First-principles data

bare bixbyite In2O3(111), surface In atom (bonded to 5 O, and to F of the adsorbate; 0.9 Å below the adsorbate-free surface's top heavy atom) beside reacted WF6 (split into F5W (on In and O) and F (on In)), coverage 0.56 per nm² by HSE06 ΔSCF on r2SCAN+rVV10 geometries (remark: its lab check passed, but had no case like this; other products may be lower) => In 3d5/2 chemical shift referenced to the substrate's own In 3d5/2 line -0.11 eV
bare rutile TiO2(110), In atom (in C2H6In; bonded to 2 C, and to 2 O of the surface) of the adsorbed product of the step InMe3 → InMe2* + Me*, coverage 0.87 per nm² by PBEsol ΔSCF on r2SCAN+rVV10 geometries (remark: not checked against measurements; the product may have lower forms) => In 3d5/2 BE shift (ref. In with 3 C neighbors in InMe3 gas) 0.00 eV